Calculations on MoWV₂S₈ [P6̄m2] ((0001) in-plane biaxial strain of +1.5%) with rev-vdW-DF2 yield a calculated bandgap energy of 0.0 eV. Calculations on ordered LaI₁.₅Br₁.₅ [P6̄] with PBEsol yield a calculated smallest direct gap of 2.603 eV. With optB88-vdW, we obtain for tungsten trisulphide (WS₃) [Pm3̄m] (remark: doubtful: it includes the strain energy of another functional's geometry) an energy relative to the P6/mmm phase of 35.12 meV/atom. With vdW-DF-cx, we obtain for PtNiSi2 [Pmc21] (+3.6% uniaxial strain along [010], other dimensions held) a mean density of states in a window of roughly ±0.2 eV centred on EF of 0.298 states/eV per atom. With PBE, we obtain for TiCd₂GeO₆ [R3] a softest optical mode frequency at q = 0 (negative if unstable) of 103.1 cm-1. With MACE-MPA-0 (machine-learned potential), we obtain for Bi₂MnSr [P4/nmm] (remark: without LO-TO splitting) a highest optical phonon frequency at Γ of 152 cm-1. With PET-OMAD-S+D3(BJ) (machine-learned potential), we obtain for Al₄N₃F₃ [C2] (+2% (001) biaxial strain, out-of-plane dimension fixed) a strain energy of 9.308 meV/atom and an avg. in-plane stress (+ = tension) of 7.331 GPa. With SevenNet-l3i5 (machine-learned potential), we obtain for Pt₃Cs₂S₂Se₂ [Fmm2] (ε_[100] = -3%, uniaxial) an atomic volume of 30 A^3/atom.